## Ca8Cr3N8 in C2/m
HSE06 hybrid DFT results
calculated energy band gap: 0.00 eV

## C5H6ClN3O in Pnma
HSE06 hybrid DFT results
calculated energy band gap: 5.22 eV

## FeSb2F12 in P-1
HSE06 hybrid DFT results
calculated energy band gap: 2.91 eV

## K2CaH3F in Immm
r2SCAN meta-GGA results
calculated energy band gap: 3.76 eV

## Sc2CHF in P3m1
r2SCAN meta-GGA results
calculated energy band gap: 1.33 eV

## MnCr2IrO8 in Cmmm
HSE06 hybrid DFT results
calculated energy band gap: 0.00 eV

## CaEu2UO6 in P21/c
HSE06 hybrid DFT results
calculated energy band gap: 0.11 eV

## C10H12O4N2 in P-1
HSE06 hybrid DFT results
calculated energy band gap: 5.21 eV

## CaSnS3 in R-3
HSE06 hybrid DFT results
calculated energy band gap: 2.66 eV
expt.: CaSnS3 (orthorhombic, Pnma): band gap = 1.72 eV (film)

## Ba2NiTaO6 in Fm-3m
r2SCAN+U results
calculated energy band gap: 0.00 eV

## C5H11N2O5P in P-1
HSE06 hybrid DFT results
calculated energy band gap: 4.54 eV

## Ni6InBi in P4/mmm
r2SCAN meta-GGA results
calculated energy band gap: 0.00 eV

## KPbP in P63mc
HSE06 hybrid DFT results
calculated energy band gap: 0.94 eV

## Zr2NiRh in Amm2
r2SCAN meta-GGA results
calculated energy band gap: 0.00 eV

## Na2Cu2CrS4 in Cm
HSE06 hybrid DFT results
calculated energy band gap: 0.00 eV

## Fr2LiDyI6 in Fm-3m
HSE06 hybrid DFT results
remark: 4f levels left out
calculated energy band gap: 4.07 eV

## HoTm5N6 in C2/m
HSE06 hybrid DFT results
remark: 4f levels left out
calculated energy band gap: 0.98 eV

## Rb2Np2O7 in Imma
r2SCAN meta-GGA results
calculated energy band gap: 1.49 eV

## LaPuO5 in C2/c
HSE06 hybrid DFT results
calculated energy band gap: 3.04 eV

## Sr2MnMoO6 in C2/c
HSE06 hybrid DFT results
calculated energy band gap: 1.56 eV

## CrMnFe14 in Cmmm
r2SCAN meta-GGA results
calculated energy band gap: 0.00 eV

## K2IrBr4F2 in C2/m
HSE06 hybrid DFT results
calculated energy band gap: 1.49 eV

## Na2PbGeCl6 in R3
HSE06 hybrid DFT results
calculated energy band gap: 4.18 eV

## beta-trizinc diphosphate in P21/c
HSE06 hybrid DFT results
calculated energy band gap: 5.51 eV